DFT results

bare Cu(111) slab, RuO4 adsorbed on a full inhibitor layer of diethyl sulfide (bound by Et2S → C4H9S* + ½ H2; 2.7 per nm²), less one molecule per cell,, 1.48 nm² cell / transition-state theory on optB88-vdW//r²SCAN+rVV10 (remark: not checked against measurements; with estimated vibrations) / activation energy of non-dissociative desorption at 250 °C (Arrhenius) 3.10 eV / 150 °C rate constant for desorption as the intact molecule, as log10(k/s⁻¹) -19.9 / 250 °C rate constant for desorption as the intact molecule, as log10(k/s⁻¹) -12.9 / 350 °C rate constant for desorption as the intact molecule, as log10(k/s⁻¹) -8.1
gaseous InMe2(NH2), name: amidodimethylindium / ωB97X-D3(BJ) / central atom–ligand distance d(In–C) 2.143 Å / r(In-N) 2.019 Å / ∠C–In–C 130 deg / angle C-In-N 115 deg